DFT results

amorphous In-Ga-Zn oxide (In:Ga:Zn = 1:4:1), Ga atom (bonded to 5 O; 3.13 Å from the defect) at an O vacancy (charge 0; the missing O was bonded to 3 Ga; nearest metals Ga at 1.5 Å, Ga at 1.7 Å, Ga at 2.3 Å, Ga at 3.1 Å and Zn at 3.1 Å) by LAK on r²SCAN geometries (remark: such values missed their lab check; a learned potential made the glass) → ⁷¹Ga quadrupole coupling constant (C_Q) 18.2 MHz
amorphous In-Ga oxide (In:Ga = 3:1), Ga atom (bonded to 5 O; to 4 O without the defect; 3.01 Å from the defect) at interstitial H (charge -1; as a hydroxyl; nearest metals Ga at 2.5 Å, In at 2.6 Å, In at 2.9 Å, Ga at 3.0 Å and In at 3.1 Å) by r²SCAN (remark: such values missed their lab check; a learned potential made the glass; metals trap two of the electrons, and in HSE06 such forms are almost never as stable as charge +1) → ⁷¹Ga quadrupole coupling constant (C_Q) 9.6 MHz, η (EFG) 0.76
amorphous indium gallium zinc oxide with an atomic ratio of In:Ga:Zn = 1:3:6, Ga atom (bonded to 4 O; 3.99 Å from the defect) at an O vacancy (charge +2; the missing O was bonded to 1 Ga and 3 Zn; nearest metals Ga at 2.1 Å, Zn at 2.4 Å, Zn at 2.4 Å, Zn at 2.6 Å and Zn at 2.9 Å) by LAK on r²SCAN geometries (remark: such values missed their lab check; a learned potential made the glass; includes a lasting rearrangement of the glass) → ⁷¹Ga quadrupole coupling constant (C_Q) 22.1 MHz
InGaZnO₄ with an amorphous structure, Ga atom (bonded to 5 O; to 4 O without the defect; 2.41 Å from the defect) at interstitial H (charge +1; as a hydroxyl; nearest metals Ga at 2.4 Å, In at 2.6 Å, Ga at 2.8 Å, Ga at 2.9 Å and Zn at 3.0 Å) by r²SCAN (remark: such values missed their lab check; a learned potential made the glass; includes a lasting rearrangement of the glass) → ⁷¹Ga quadrupole coupling constant (C_Q) 22.4 MHz, η (EFG) 0.89
amorphous indium gallium zinc oxide with an atomic ratio of In:Ga:Zn = 4:2:3, Ga atom (bonded to 4 O; 2.32 Å from the defect) at interstitial H (charge -1; as H on metal; nearest metals In at 1.8 Å, Ga at 2.3 Å, Ga at 2.7 Å, Zn at 2.8 Å and Zn at 3.0 Å) by LAK on r²SCAN geometries (remark: such values missed their lab check; a learned potential made the glass; usually not the lowest form at this charge) → ⁷¹Ga quadrupole coupling constant (C_Q) 16.4 MHz
amorphous indium gallium zinc oxide with an atomic ratio of In:Ga:Zn = 1:1:4, Ga atom (bonded to 4 O; 3.53 Å from the defect) at an O vacancy holding one H (charge -1; as H on metal; the missing O was bonded to 1 In and 3 Zn; nearest metals Ga at 1.5 Å, In at 1.8 Å, Zn at 2.5 Å, Zn at 2.6 Å and Zn at 3.3 Å) by HSE06 on r²SCAN geometries (remark: such values missed their lab check; a learned potential made the glass; metals trap two of the electrons, and in HSE06 such forms are almost never as stable as charge +1) → ⁷¹Ga quadrupole coupling constant (C_Q) -13.6 MHz
amorphous In-Ga oxide (In:Ga = 1:1), Ga atom (bonded to 4 O; 2.74 Å from the defect) at interstitial H (charge +1; as a hydroxyl; nearest metals Ga at 2.5 Å, Ga at 2.7 Å, In at 2.7 Å, In at 2.7 Å and Ga at 2.8 Å) by LAK on r²SCAN geometries (remark: such values missed their lab check; a learned potential made the glass) → ⁷¹Ga quadrupole coupling constant (C_Q) 30.3 MHz
Ga₂O₃ with an amorphous structure, Ga atom (bonded to 4 O; 3.13 Å from the defect) at an O vacancy holding one H (charge -1; as H on metal; the missing O was bonded to 3 Ga; nearest metals Ga at 1.3 Å, Ga at 1.8 Å, Ga at 2.5 Å, Ga at 3.0 Å and Ga at 3.1 Å) by LAK on r²SCAN geometries (remark: such values missed their lab check; a learned potential made the glass; metals trap two of the electrons, and in HSE06 such forms are almost never as stable as charge +1) → ⁷¹Ga quadrupole coupling constant (C_Q) -15.5 MHz